Computed values

SrCaPI [R3m] was studied in HSE06, where its electron effective mass m* equals 0.44 m₀.

Al4NP2As [P-4m2] was studied in MGGAC, where its electron effective mass m* equals 0.30 m₀.

Ba2Y2O5 [Ima2] was studied in r2SCAN, where its electron effective mass m* equals 0.55 m₀.

CaHgI2 [R-3m] was studied in AM05, where its electron effective mass m* equals 0.94 m₀.

Within LDA, BaCdH2O2At2 [Cm] is found to have an electron effective mass m* of 0.26 m₀.

RbCsCaH4 [I4mm] was studied in OFR2, where its electron effective mass m* equals 0.77 m₀.

Within PBEsol, ScIn3O6 [Pmn21] is found to have an electron effective mass m* of 0.21 m₀.

Within OFR2, Ba4TeO3 [Pm-3m] is found to have an electron effective mass m* of 0.44 m₀.

CsBiSTe [R3m] was studied in PBEsol, where its electron effective mass m* equals 0.16 m₀.

Sr4SSe3 [P4/mmm] was studied in r2SCAN (remark: doubtful), where its electron effective mass m* equals 0.40 m₀.

Sr2SiO4 [Fddd] was studied in HSE06, where its electron effective mass m* equals 0.43 m₀.

Within LDA, Li2TlGaS4 [I-4] is found to have an electron effective mass m* of 0.31 m₀.

Within OFR2, Be2Zn2STe3 [Pm] is found to have an electron effective mass m* of 0.21 m₀.

Within PBEsol, Ba2AlTaO6 [P4/mmm] (remark: doubtful) is found to have an electron effective mass m* of 0.41 m₀.

Within rVV10, TlInF2 [Imma] is found to have an electron effective mass m* of 0.34 m₀.

Within LDA+U, Mg6SiO8 [Fm-3m] is found to have an electron effective mass m* of 0.39 m₀.

Within LDA, Mg3HfTi2Ir3Al3 [Imm2] (remark: doubtful) is found to have an electron effective mass m* of 0.83 m₀.

LaInS2 [R-3m] was studied in r2SCAN, where its electron effective mass m* equals 1.72 m₀.

Within PBEsol, Zr3Pd4BiAs3 [I222] is found to have an electron effective mass m* of 0.39 m₀.

InGa3Al2P6 [P3m1] was studied in OFR2 (remark: doubtful), where its electron effective mass m* equals 0.36 m₀.

Within r²SCAN+D3(BJ)-ATM, RbAuTeSe2 [C2/c] is found to have an electron effective mass m* of 0.40 m₀.

Within r2SCAN, K3H2Br [P-3m1] is found to have an electron effective mass m* of 0.49 m₀.

LaLuSe3 [Pnma] was studied in r2SCAN, where its electron effective mass m* equals 1.12 m₀.

Sr4PbTe5 [I4/m] was studied in r2SCAN (remark: doubtful), where its electron effective mass m* equals 0.22 m₀.